DFT results

When NbN (fcc, Fm-3m) at ambient pressure is measured, the density is 8.47 g/cm³. When NbN (δ', anti-NiAs type, P63/mmc) at ambient pressure is measured, a = 2.967, c = 5.547 Å.
Task: estimate the DFT (PBE) result for delta′-NbN (P63/mmc, no. 194) (at 20 GPa).
Answer: unit cell dimension a 2.928 Å, c 5.461 Å, theoretical density 8.760 g/cm^3, average nearest-neighbor distance 2.173 Å, minimum distance from N to its nearest neighbors 2.173 Å and longest N bond length in the first coordination shell 2.173 Å

Q: What does DFT (PBE) give for orthorhombic Fe3Co5 (Pmm2, no. 25)?
A: The unit cell dimension a is 2.823 Å, the b is 4.005 Å, the c is 8.029 Å, the theoretical density is 8.456 g/cm^3 and the average nearest-neighbor distance is 2.425 Å.

Q: What does DFT (PBE) give for rhombohedral LaScAl2O6 (R32, no. 155)?
A: The unit cell dimension a is 5.296 Å, the c is 13.00 Å, the theoretical density is 5.267 g/cm^3 and the average nearest-neighbor distance is 1.977 Å.

Task: estimate the r2SCAN meta-GGA result for rhombohedral CdSnSTe (R3m, no. 160).
Answer: unit cell dimension a 4.211 Å, c 20.70 Å, theoretical density 6.123 g/cm^3 and average nearest-neighbor distance 2.877 Å

Task: estimate the DFT (PBE) result for orthorhombic In2Ga3N2As3 (Imm2, no. 44) (+0.5% uniaxial strain along [100]).
Answer: unit cell dimension a 3.899 Å, b 3.882 Å, c 26.84 Å, theoretical density 5.653 g/cm^3, average nearest-neighbor distance 2.322 Å and minimum distance from As to its nearest neighbors 2.439 Å

Task: estimate the PBE+U result for Mg3Ni3VO8 (C2/m).
Answer: unit cell dimension a 10.28 Å, b 6.012 Å, c 5.934 Å and lattice parameter β (conventional cell) 124.4 °

In the lab, unstrained PbTeO3 (monoclinic) shows a density of 7.282 g/cm³ (X-ray density).
Task: estimate the r2SCAN meta-GGA result for PbTeO3 (P21/m) (+1% uniaxial strain along [010]).
Answer: unit cell dimension a 4.373 Å, b 5.707 Å, c 7.133 Å, theoretical density 7.167 g/cm^3, average nearest-neighbor distance 2.003 Å and minimum distance from Pb to its nearest neighbors 2.486 Å

Q: What does DFT (PBEsol) give for orthorhombic Li2MnF4 (Cmmm, no. 65)?
A: The unit cell dimension a is 5.738 Å, the b is 8.600 Å, the c is 3.173 Å, the theoretical density is 3.071 g/cm^3, the average nearest-neighbor distance is 1.892 Å and the minimum distance from Li to its nearest neighbors is 1.839 Å.

Task: estimate the PBE+U result for tetragonal Eu2Ir3Zn10 (P4/mbm, no. 127).
Answer: unit cell dimension a 8.893 Å and c 6.804 Å

Q: What does rev-vdW-DF2 give for monoclinic Pb7GeO8 (Cm, no. 8) (-1% biaxial strain in the (001) plane)?
A: The unit cell dimension a is 5.045 Å, the b is 4.882 Å, the c is 23.87 Å, the theoretical density is 9.327 g/cm^3, the average nearest-neighbor distance is 2.192 Å and the minimum distance from Ge to its nearest neighbors is 1.897 Å.

Task: estimate the DFT (PBEsol) result for NbMo5 (Cmmm) (-1% biaxial strain in the (001) plane).
Answer: unit cell dimension a 3.118 Å, b 4.426 Å, c 13.47 Å, theoretical density 10.23 g/cm^3, average nearest-neighbor distance 2.702 Å and minimum distance from Mo to its nearest neighbors 2.699 Å

Task: estimate the DFT (PBE) result for tetragonal K2CdSiSe4 (I-4, no. 82).
Answer: unit cell dimension a 7.540 Å, c 8.773 Å, theoretical density 3.559 g/cm^3 and average nearest-neighbor distance 2.624 Å